formula, space group, system, method, remark, result, observed
BaMoSe3, P6_3/mmc, at 4 GPa, HSE06 hybrid DFT, -, calculated bandgap energy 0.00 eV, -
CaMg2Ir, Cmcm, "+1% biaxial strain in the (001) plane, other dimensions held", DFT-LDA, -, mean density of states in a window of roughly ±0.2 eV centred on EF 0.408 states/eV per atom, -
C2GeSi, R3m, "-3% biaxial strain in the (0001) plane, other dimensions held", r2SCAN+rVV10, -, calculated bandgap energy 0.00 eV, -
CSe2, Cmce, at 3 GPa, r2SCAN+D3(BJ), -, average volume per atom 23.3 Å³ per atom, -
Hf2Zr2S7Se, P3m1, +2% uniaxial strain along [0001], HSE06+D3, -, calculated bandgap energy 1.15 eV, -
Mg3Y3AgCuZn, P-6, -, PET-OMat-S (machine-learned potential), -, ΔHf -0.27 eV/atom, -
PtRuNiSi3, Pm, -, TM, doubtful: it includes the strain energy of another functional's geometry, ΔHf -0.63 eV/atom, -
As4Te3, R-3m, -, TASK, -, mean density of states in a window of roughly ±0.2 eV centred on EF 0.065 states/eV per atom, -
In4N2PAs, Cm, -, r2SCAN meta-GGA, -, mean density of states in a window of roughly ±0.2 eV centred on EF 0.132 states/eV per atom, -
Cd3MgS3Se, Amm2, -, DFT (PBEsol), -, ΔHf -0.79 eV/atom, -
MgZrZn, P4/nmm, +4.5% shear strain between [100] and [001], r2SCAN+D3(BJ)-ATM, -, mean density of states in a window of roughly ±0.2 eV centred on EF 0.510 states/eV per atom; strain energy per atom 7.931 meV/atom; shear stress 2.942 GPa, -
Ag2CuSiO4, I-4, -, SevenNet-0 (machine-learned potential), -, average volume per atom 13.3 Å³ per atom, -
SiGe, P-4m2, +1.5% biaxial strain in the (100) plane, HSE06 hybrid DFT, -, average volume per atom 21.8 Å³ per atom, -
Cr4Zn2CAs, P-3m1, -, PET-OMat-S (machine-learned potential), -, polycrystalline shear modulus in the Voigt-Reuss-Hill approximation 63.89 GPa; E_VRH 171.2 GPa; C11 236.5 GPa; C12 134.8 GPa; C13 144.1 GPa; C33 299.1 GPa, -
Cs2AuP, Cmcm, -, DFT (PBEsol), -, electron effective mass 0.37 mₑ, -
K2AgAuTe2, C2/m, -, HSE06 hybrid DFT, -, average volume per atom 36.3 Å³ per atom, -
Sc2SSeTe, Pm, -, HSE06+D3(BJ), -, calculated bandgap energy 0.96 eV, -
A15 V3Ir, -, +1.5% shear strain between [110] and [001], DFT (PBEsol), doubtful, mean density of states in a window of roughly ±0.2 eV centred on EF 0.722 states/eV per atom, -
RhNi3, Pmmn, -, MACE-MPA-0 (machine-learned potential), -, ΔHf 0.03 eV/atom, -
Fe3CoS6, R-3, -, DFT-LDA, doubtful: it includes the strain energy of another functional's geometry, ΔHf -0.64 eV/atom, -
Ti2MnFePd2Al2, P-4m2, -, MACE-MPA-0 (machine-learned potential), -, ΔHf -0.51 eV/atom, -
CI5NS2, P-1, -, DFT-LDA, doubtful, reciprocal of the direction-averaged inverse hole effective mass 4.456 mₑ, -
In8Se3, R-3m, -, DFT-LDA, -, mean density of states in a window of roughly ±0.4 eV centred on EF 0.403 states/eV per atom, -
FePd2Se2, Ibam, -2.4% uniaxial strain along [010], HSE06 hybrid DFT, -, net magnetic moment μ 0.44 μB/atom, -
Sr2Pt3AuSn4, P-4m2, -, DFT-LDA, doubtful, mean density of states in a window of roughly ±0.2 eV centred on EF 0.424 states/eV per atom, -
Ru7Pt, Fmm2, +2% uniaxial strain along [010], r2SCAN meta-GGA, -, average volume per atom 13.9 Å³ per atom, -
LuTaN2O, P4mm, at 10 GPa, WC, -, electron effective mass 0.21 mₑ, -
Ni2Cu4Al9, P-3m1, -, EAM (force field), without LO-TO splitting, highest phonon wavenumber at q = 0 (without LO–TO splitting) 308 cm⁻¹, -
Sc2Bi2TeSe, P4mm, -, DFT (PBEsol), without LO-TO splitting, highest phonon wavenumber at q = 0 (without LO–TO splitting) 231 cm⁻¹, -
c-boron phosphide, -, -, PET-MAD-S 1.6 (machine-learned potential), -, ΔHf -0.50 eV/atom, "formation enthalpy = -115.5 kJ/mol (cubic, 298 K)"
Ti2MoGe2Si4, C222, "+1.5% biaxial strain in the (100) plane, other dimensions held", DFT (PBEsol), -, mean density of states in a window of roughly ±0.2 eV centred on EF 0.320 states/eV per atom; strain energy per atom 8.305 meV/atom; mean in-plane stress (negative in compression) 6.095 GPa, -
KBiSSe, R3m, R3m order with 50% unlike pairs, PET-OMAD-S+D3(BJ) (machine-learned potential), -, C44 32.17 GPa; largest normal-mode wavenumber at the simulation cell's Brillouin-zone center 231.6 cm⁻¹; energy difference ΔE with respect to the R3m arrangement having 33% dissimilar-atom pairs 0.115 meV/atom; Poisson's ratio νH in the Hill approximation 0.255; isotropic aggregate VP 3.644 km s⁻¹; polycrystalline transverse sound velocity 2.089 km s⁻¹, -